Simulation summary

Within r²SCAN+U, Fe2Mn3O2F8 in Pbcn is found to have a theoretical density of 4.28 g/cc and an E_hull (compound itself excluded from the hull) of -1 meV atom⁻¹.
CrMnZnO4 in C2/c was studied in r2SCAN meta-GGA, where its largest site-resolved magnetic moment equals 3.24 μB, its J_s equals 0.00 T and its energy advantage of parallel spin alignment over the best alternative arrangement equals -52 meV per magnetic atom.
Within PBEsol+DMFT at 600 K with a fixed double counting, paramagnetic, FeTcMoB2 in Cmmm (double counting: fixed, kelvin: 600) is found to have a paramagnetic DMFT band gap of 0.0 eV, an effective mass enhancement from dynamical mean-field theory of 3.0, a DMFT Sommerfeld coefficient per mole of formula units of 43.3 mJ/(mol K²), a maximum persistent local magnetic moment along one axis in the paramagnetic state (DMFT) of 1.4 μB and a largest unscreened (instantaneous) local moment along one axis within DMFT of 2.17 μB.
AuCu3-type Tl3Y was studied in r2SCAN meta-GGA, where its net spin moment equals 0.00 μB per atom.